formula; case; functional; remark; result
transition state of the gas-phase protolysis Mo(CH2CHCH2)Cp(CO)2 + N2H4 → Mo(CH2CHCH2)(NH2NH)(CO)2 + CpH; singlet path; ωB97X-D3(BJ); -; "length of the developing hydrogen–carbon bond 1.34 Å; Mayer's bond order for the nascent hydrogen-carbon bond 0.56"
amorphous In-Ga-Zn-O (In:Ga:Zn = 2:1:1); "Ga atom (neighbours O at 1.81, 1.90 and 1.96 Å; H at 1.62 Å; nearest metal In at 2.99 Å; 1.62 Å from the defect) at an O vacancy holding one H (charge +1; as H on metal; the missing O was bonded to 1 In and 2 Ga; nearest metals Ga at 1.8 Å, In at 2.0 Å, Ga at 2.7 Å, Zn at 3.2 Å and In at 3.3 Å)"; HSE06 on r2SCAN geometries; "such values missed their lab check; a learned potential made the glass"; "gallium-71 quadrupolar coupling C_Q -27.5 MHz; EFG asymmetry parameter η 0.50"